1. MgCd2ZnSO3 (space group Pm, No. 6): GGA-PBE highest zone-center phonon frequency of the computed cell 467.7 cm-1, formation energy referenced to the Amm2 phases of MgCd2ZnO4 and MgCd2ZnS4 86.21 meV atom⁻¹
2. Ni4GeSi (space group Pmn2_1, No. 31), neutral Si_Ni (site 4 of 4), 24-atom cell, from the pure elements: GGA-PBEsol E_f 1.53 eV